Computed values

* β-Si₃N₄(0001) slab capped with 6.0 NH₂/nm² and 6.0 NH/nm², etch step (*N)2(*NH)Si(OH) + HCl(g) → (*N)2(*NH)SiCl + H2O(g) (HCl replacing OH), 1.50 nm² cell: transition-state theory on RPBE//r2SCAN+rVV10 (remark: r2SCAN+rVV10 missed its lab check on barriers; a higher saddle may lie on the way; a proton is already shared or passed in the adsorbed state) log10 of the rate constant in s⁻¹ for reaction from the adsorbed state at 25 °C -25.8, log10 of the rate constant in s⁻¹ for reaction from the adsorbed state at 250 °C -9.0, log10 of the rate constant in s⁻¹ for reaction from the adsorbed state at 600 °C 0.0
* 3C-silicon carbide (F-43m), silicon-site platinum (PtSi), net spin 1 μB at charge +1 and 2 μB at charge 0: r2SCAN (remark: the spin is unsure; the carrier changes its orbital on the way; from an extrapolated curve; such barriers missed their lab check, and real ones can be far lower) classical activation energy for electron capture at charge +1, from the CC diagram 0.25 eV, classical h⁺ capture barrier (CCD curve crossing, q_initial = 0) 0.49 eV
* indium zinc oxide (amorphous, 1 In per 2 Zn), O atom (neighbours Zn at 1.98 Å (which has 4 O), Zn at 2.00 Å (5 O), In at 2.21 Å (6 O), In at 2.36 Å (6 O)), defect-free, quenched sample 7, 1 eV broadening, energy scale calibrated to ZnO's measured peak: r2SCAN with half a core hole (remark: not checked against measurements; a learned potential made the glass) O K-edge XAS peak cross-section (1st of 3 peaks) 0.85 Mb, O K-edge XANES peak height (absolute cross section, 2nd of 3 peaks) 1.31 Mb, peak absorption cross section σ_peak at the oxygen K edge (3rd peak out of 3) 0.42 Mb
* first transition state in the aqueous cleavage of the Si-O bond of Si(OH)3-OSi(NH2)3 (a cluster model of silicon oxynitride) by water, 3 further explicit waters, in pure water, associative path; at this point: Si-O forms: B3LYP-D4/C-PCM Si–O distance to the leaving group 1.627 Å, imag. freq. (abs. value) 167 cm-1, length of the forming Si–O bond 2.272 Å, ∠(incoming group···central atom–leaving group) 84 deg
* layer of adsorbed 2,4-pentanedionate on the Al-terminated (10-11) facet of Ni₂Al₃, 1.93 nm² cell, acac: acetylacetonate: optB88-vdW//rev-vdW-DF2 (remark: not checked against measurements; the surface itself rearranges; at best metastable in rev-vdW-DF2; a forced packing, past saturation) integral formation energy per adsorbate at 4.7 nm⁻² coverage, vs. CH₄(g), H₂O(g) and H₂(g) 3.51 eV
* H_i defect in amorphous In-Sn-Zn oxide, cation ratio In:Sn:Zn = 1:1:1, 150-atom sample no. 3: r2SCAN + transition-state theory (remark: a learned potential made the glass; not checked against measurements) ratio of proton to deuteron diffusion coefficients at 100 °C 1.1, ratio of proton to deuteron diffusion coefficients at 200 °C 1.2, ratio of proton to deuteron diffusion coefficients at 300 °C 1.3, ratio of proton to deuteron diffusion coefficients at 400 °C 1.4
* bixbyite In2O3 (Ia-3), B on In's site, C2-symmetric In site, charge +3, 1 unpaired electron, B relaxed off the site: HSE06 on-site spring constant k_min of boron in the most compliant direction 20.7 eV/Å², on-site IFC of B (intermediate axis) 24.2 eV/Å², largest eigenvalue of the on-site force-constant matrix of B 34.6 eV/Å²
* single adatom of Mg at a step of type A (square microfacet) on Hf(0001): transition-state theory on r2SCAN+rVV10 with PBEsol's prefactor (remark: this method missed its lab check on barriers; the slab's magnetism may be an artefact) step-edge diffusion hop rate per path along the lower side of the step at 25 °C 1.3e+08 s⁻¹, step-edge diffusion hop rate per path along the lower side of the step at 100 °C 1e+09 s⁻¹, step-edge diffusion hop rate per path along the lower side of the step at 250 °C 1.1e+10 s⁻¹, step-edge diffusion hop rate per path along the lower side of the step at 400 °C 4e+10 s⁻¹
* hydroxylated monoclinic ZrO₂(-111) surface (4.5 bridging OH/nm²), N atom (in C3H9NOZr; bonded to 2 C and Zr) of the adsorbed product of the step (O)2Zr(NEtMe)2* + H2O → (O)2Zr(NEtMe)(OH)* + HNEtMe (earlier: Zr(NEtMe)4 binds at O-H and loses NEtMe as HNEtMe, then the grafted group loses NEtMe as HNEtMe to another O-H), coverage 0.75 per nm²: HSE06 ΔSCF on r2SCAN+rVV10 geometries (remark: its lab check passed, but had no case like this; the product may have lower forms) N 1s binding energy (referenced to the vacuum level of the adsorbate-free surface, calibrated to one measured line) 402.22 eV
* bilayer of BiTeBr (Br-Bi-Te from the bottom) on BiTeBr (Te-Bi-Br from the bottom) in AbC CaB stacking, sites lettered from the bottom, anions in capitals: LDA (remark: not checked against measurements) interlayer sliding energy measured from the AbC AbC registry 66.84 meV per unit cell, vertical separation between the closest atomic planes of neighboring layers 3.581 Å
* perovskite BaZrO3 with 1 Ca for Zr and 1 O vacancy in 8 formula units, lowest arrangement found, stress-free, space group Pm, pseudocubic axes a ≤ b ≤ c: r2SCAN+rVV10 (remark: not checked against measurements; the cell is polar, so this may be a frozen ferroelectric's response; includes local shifts around the defects) P_ionic from formal oxidation states 1.8 μC/cm²
* subsurface interstitial S under the Si-terminated hexagonal MoSi₂(10-11) surface, 1.4 S atoms/nm², most stable site up to 2.15 Å deep: RPBE on rescaled rev-vdW-DF2 geometries (remark: the same calculation in rev-vdW-DF2 missed its lab check on pure metals; a host atom moved far off its site; metastable, as a structure with a displaced host atom lies over 1 eV lower) S absorption energy relative to H₂S(g) − H₂(g) (negative if exothermic) 4.17 eV, energy relative to the S adatom 5.32 eV
* rutile SnO2 (P42/mnm), interstitial O, net spin 1 μB at charge +1 and 0 μB at charge 0: r2SCAN + one-dimensional multiphonon theory with HSE06 coupling (remark: one charge would lose its carrier to a band; from an extrapolated curve; other routes probably dominate; such values missed their lab check badly, and real capture can be far faster) direct non-radiative multiphonon capture cross-section for holes at 300 K, defect initially in charge state 0 2e-24 cm²
* the reaction Sc(MeCp)2* + H* → Sc(MeCp)* + MeCpH* on Sc/Si-terminated ScSi(010) (axes c < a < b), MeCpH: 1-methylcyclopentadiene: r2SCAN+rVV10//rev-vdW-DF2 (remark: the same calculation in rev-vdW-DF2 missed its lab check; the saddle is only one stage's, and another may be higher; DFT didn't follow the whole path) activation barrier with respect to the separately adsorbed reactants 2.50 eV
* β-gallium oxide, complex of oxygen-site carbon and gallium-site germanium (CO–GeGa), charge 0, spin 1/2, on the Ga site with 4 O at a mean 1.84 Å and the O site with 3 Ga at a mean 1.87 Å, about C1 symmetry, nucleus: C with 1 Ge at 1.83 Å and 2 Ga at 1.89 to 1.93 Å, part of the defect and with the most spin: HSE06 A_iso(¹³C) 87.1 MHz, dipolar part of the ¹³C hyperfine interaction, (A∥ − A_iso)/2 71.1 MHz, spin density integrated over the atom's Voronoi cell 0.810 electrons, integrated s spin density inside the atomic PAW sphere 0.026 electrons, p-orbital spin population in the atom's PAW sphere 0.400 electrons
* amorphous SiO₂ with a surface OH density of 4.1 nm⁻², band of the antisymmetric Si-C stretch of CH3 bonded to Si (mixed with the skeletal bend at Si bonded to two C and two O; rock of CH3 bonded to Si; one mode per cell) at the reacting site after the step O-H* + SiMe3(OMe) → O-SiMe2(OMe)* + CH4, 1.5 nm² cell: rev-vdW-DF2 (remark: one small patch, and a learned potential made the glass; the product may have lower forms) mean length of the bonds involved in the stretch 1.856 Å